According to r2SCAN molecular dynamics, one impact of a neutral 25 eV Ar atom on NH<sub>2</sub>- and NH-containing a-Si<sub>3</sub>N<sub>4</sub> in a rearranged atomic configuration (incident along the normal, aimed at a point 0.1 Å from the middle of the widest gap between the top atoms, on a line that passes 1.87 Å from H 2.1 Å below the top and 0.54 Å from N 3.1 Å below the top, slab at 0 K, depths below the host's highest atom, negative above it) (remark: one trajectory, not a mean; a learned potential made the glass) has a depth of the incident particle at 1.2 fs of -0.60 Å, a depth of the incident particle at 7.1 fs of 0.05 Å, a depth of the incident particle at 13 fs of 0.70 Å, a depth of the incident particle at 19.2 fs of 1.34 Å, a depth of the incident particle at 24.8 fs of 1.84 Å and a depth of the incident particle at 27.8 fs of 2.04 Å.
According to DFT-r2SCAN, O interstitial defect in the vicinity of the orthorhombic HfO<sub>2</sub>(100)/a-SiO<sub>2</sub> interface (1.3 Å into the amorphous SiO2 from interface 1, bonded to 1 O + 1 Si at charge 0, bonded to 1 Hf + 1 Si at charge -2) (remark: one site in one model; the same calculation in HSE06 missed its lab check) has a trap level E<sub>t</sub>(0/-2) referenced to E<sub>V</sub> of orthorhombic HfO<sub>2</sub> of 1.27 eV.
At the optB86b-vdW level, an antiparallel bilayer of PtS2 in AbC AcB stacking (at -4% biaxial strain, sites lettered from the bottom, anions in capitals) (remark: not checked against measurements) shows a vacuum-aligned VBM (upper-side vacuum) of -5.977 eV and a conduction band minimum relative to the top vacuum level of -4.834 eV.
According to vdW-DF2, adsorbed HCHO on clean RuAl(110) (intact molecule, surface coverage 1.00 nm^-2) has a minimum C-Ru distance between adsorbate C and surface Ru of 2.20 Å.
According to r2SCAN+rVV10, a free-standing (10-10) film of 6 cation layers cut from wurtzite (P63mc) GaN (2×1 cell, with 2 HF taken up on each face per 33 Å² cell) (remark: not checked against measurements) has an effective coordination number (ECN) in cation layer 1 from the surface, top and bottom averaged of 4.0, an effective coordination number (ECN) in cation layer 2 from the surface, top and bottom averaged of 4.0 and an effective coordination number (ECN) in cation layer 3 from the surface, top and bottom averaged of 4.0.
According to transition-state theory on optB88-vdW//r2SCAN+rVV10, the reaction O-H* + MoOCl4 → O-MoOCl3* + HCl at a full inhibitor layer of butylphosphonic acid (bound by BuPO3H2 + OH* → PC4H10O3* + H2O; 5.4 per nm²) on amorphous Al<sub>2</sub>O<sub>3</sub> with 7.2 OH/nm² (A = 1.11 nm², P = 10 Pa) (remark: not checked against measurements; from a constrained structure, not a true saddle; one patch of a glass that a learned potential made; the final products' energy is unknown; the reference layer relaxed to a lower form; the slab has a lower form; with estimated vibrations) has a log10 of the site-normalised net rate (s⁻¹) at 250 °C, parallel reactions not considered of -82.4, a log10 of the site-normalised net rate (s⁻¹) at 400 °C, parallel reactions not considered of -64.2 and a log10 of the site-normalised net rate (s⁻¹) at 550 °C, parallel reactions not considered of -52.5.
At the PBE0-D3(BJ) on r2SCAN+rVV10 geometries level, the reaction Si-O + H2S → Si-SH + H-O of one molecule with one Si-O bond in vitreous SiO<sub>2</sub> (attack on Si bonded to 4 O, cleaving one typical 1.62 Å bond to O that bridges 2 Si at 142°) (remark: a learned potential made the glass) shows a calculated gamma-point energy gap of the simulation cell before exposure to the molecule of 8.30 eV, a calculated Γ–Γ gap of the periodic cell at the reactant-complex geometry of 6.13 eV, a calculated band gap E<sub>g</sub> at Γ for the transition structure of 6.48 eV and a calculated band gap E<sub>g</sub> of the simulation cell (Γ point, product) of 6.19 eV.
According to HSE06 on r2SCAN+rVV10 geometries, polar orthorhombic (Pca21) ZrO2 with Mg on 3.12% of the cation sites and compensating vacancies on 1.56% of the O sites (clamped to the polar phase's (111) plane at +2% biaxial strain, in its own lowest orientation, one quasi-random Zr31MgO63 cell) (remark: not checked against measurements) has a calculated E<sub>gap</sub> (counting any defect levels) of 5.2 eV.
At the optB88-vdW//r2SCAN+rVV10 level, the reaction MoF6 → MoF5* + F* on bare cubic TaN(100), distorted (1.54 nm² cell) (remark: r2SCAN+rVV10 missed its lab check on barriers; a lower path may exist; a structure isn't fully relaxed; its electronic state is in doubt; the ideal slab's distortion is peculiar to this cell) shows a transition-state energy relative to the adsorbed state of 0.11 eV and a transition-state energy relative to the separated reactants of -5.00 eV.
At the binary-encounter-Bethe (BEB) theory on Hartree-Fock orbitals with an ωB97M-V threshold level, gaseous Zn(tBu) (name: (tert-butyl)zinc) (remark: not checked against measurements) shows a total cross section for ionization by electron impact at 8 eV of 0.299 Å², a total cross section for ionization by electron impact at 10 eV of 0.937 Å², a total cross section for ionization by electron impact at 12 eV of 1.63 Å², a total cross section for ionization by electron impact at 15 eV of 2.93 Å², a total cross section for ionization by electron impact at 20 eV of 5.88 Å² and a total cross section for ionization by electron impact at 30 eV of 10.1 Å².
According to (RPA+rSE)@PBEsol//r2SCAN+rVV10, the reaction HF(g) → HF(surface, split or whole) on initially bare GaAs(110) surface at HF coverage of 8.9 nm⁻² (in-plane supercell area: 1.35 nm2) (remark: r2SCAN+rVV10 missed its lab check on metals) has an avg. reaction energy, zero to current coverage of -0.81 eV.
According to r2SCAN+rVV10, a neutral Zn atom on Al's site in clean AlAs(110) (1.36 nm² cell) has an avg. Zn-host bond length (top atomic layer) of 2.41 Å, a mean Zn–host bond length with Zn one atomic layer below the topmost layer of 2.46 Å, an average bond length between Zn in the third atomic layer and its host neighbors of 2.46 Å, a mean length of the Zn atom's bonds to the host (in the fourth atomic layer) of 2.45 Å and an average bond length between a Zn atom in the sixth atomic layer and its host neighbors of 2.45 Å.
According to r2SCAN+rVV10, the reaction Al-N + H2 → Al-H + H-N of one molecule with one Al-N bond in vitreous AlN (for one 1.97 Å Al–N linkage taken as typical, its attacked Al having 4 bonds to N and its outgoing N bridging 4 Al at 89°, 107° and 112° to the linkage) (remark: a learned potential made the glass; other bonds change too) has a change in zero-point energy on reaction (from the free molecule and the empty glass) of 0.28 eV.
At the r2SCAN+rVV10 level, a metal-ferroelectric-metal stack of (111)-oriented Pca2_1 ZrO<sub>2</sub> and Si-terminated CoSi<sub>2</sub>(111) at zero bias (6-cation-layer film, CaF2-type CoSi<sub>2</sub> electrodes strained to the film's lattice, monodomain, sharp interfaces, polarization referenced to the cubic fluorite phase) (remark: not checked against measurements) shows an electric field in the film perpendicular to the interfaces (positive in the polarisation direction) of 0.5 MV/cm.
According to r2SCAN-D4//PBE0-D3(BJ), the gas-phase reaction Ti(vinyl)Cl3 → TiCl3 + vinyl (remark: not checked against measurements) has an enthalpy of bond dissociation at 298 K of 254.8 kJ mol⁻¹.
At the B3LYP-D4/C-PCM level, the first intermediate in the aqueous cleavage of the Si-O bond of SiF3-OAs(OH)2 (a cluster model of arsenic-doped oxide) by HF2⁻ (3 further explicit waters, etchant at 1 mol/L, associative path; at this point: adduct) shows an internuclear distance of the scissile Si–O bond to the leaving group of 1.634 Å.
At the r2SCAN ΔSCF on r2SCAN+rVV10 geometries level, an F atom (bonded to Hf, and to Mo of the surface; one of 2 alike) of intact adsorbed HfF4 on (110) surface of molybdenum with a 2×1 superstructure of oxygen in threefold hollows at half-monolayer coverage (adsorbed at an areal density of 0.89/nm²) (remark: its lab check passed, but had no case like this) shows a F 1s core-level binding energy relative to E<sub>F</sub> (calibrated against one experimental peak) of 684.60 eV.
According to DFT-r2SCAN, palladium grain-boundary diffusion along the CSL Σ5 (310)[001] symmetric tilt boundary in face-centred cubic gold (remark: this method missed its lab check; may depend on the cell's width) has an excess energy of interstitial or interstitialcy Pd over the most favorable Pd state there of 0.72 eV.
According to DFT-r2SCAN, an O atom (bonded to 3 Zn; to 4 Zn without the defect; 1.81 Å from the defect) at interstitial H (charge -1; as a hydroxyl; nearest metals Zn at 2.2 Å, Zn at 2.7 Å, In at 2.7 Å, Zn at 2.7 Å and Zn at 2.8 Å) in In-Ga-Zn oxide (amorphous, 1:1:4 metal atomic ratio) (remark: such values missed their lab check; a learned potential made the glass; it may ionize in a larger cell; metals trap two of the electrons, and in HSE06 such forms are almost never as stable as charge +1) has a ¹⁷O quadrupole coupling C_Q (eQV_zz/h) of 3.73 MHz and an electric field gradient asymmetry parameter of 0.72.
According to r2SCAN-D4//ωB97X-D3(BJ), the gas-phase dissociation TiEtCl → TiCl + C2H5 (remark: not checked against measurements) has a D_0 of 2.42 eV.
At the DD-r2SCAN + one-dimensional multiphonon theory with HSE06 coupling level, Au on In's site in zinc-blende InP [F-43m] (net spin 2 μB at charge 0 and 1 μB at charge -1) (remark: the spin is unsure; from an extrapolated curve; other routes probably dominate; such values missed their lab check badly, and real capture can be far faster) shows a direct multiphonon hole capture cross-section at 300 K, charge state -1 of 4.2e-17 cm².
At the PBE0-D3(BJ)/SMD//B3LYP-D4 with no outer waters level, the aqueous conversion of [Co(NH2OH)(H2O)5]²⁺ (octahedral, quartet, ligand bound by 1 O on N, protonated at amine N) to [Co(NH2OH)(H2O)5]²⁺ (octahedral, quartet, ligand bound by 1 amine N, protonated at O on N) (ligand, in any protonation state: hydroxylamine) (remark: not checked against measurements) shows a standard-state Gibbs free energy change (25 °C) of -5.1 kJ mol⁻¹.
At the r2SCAN+rVV10 + spin-orbit coupling level, P_S in a puckered SnS single layer without substrate (remark: an unsure charge correction; such values missed their lab check) shows a (+2/+1) charge transition level above the VBM of -0.48 eV, a (+2/+1) charge transition level below the CBM of 2.27 eV and a position of the +2/+1 defect transition level relative to E<sub>vac</sub> of -5.44 eV.
At the HSE06-D3//r2SCAN+rVV10 level, H<sub>2</sub>S on H-terminated Ge(110), all top-layer Ge dangling bonds capped by H (intact molecule, surface coverage 0.74 nm^-2) (remark: not checked against measurements) shows an E<sub>slab</sub>+ads − E<sub>slab</sub> − E<sub>ads</sub>,free of -0.20 eV.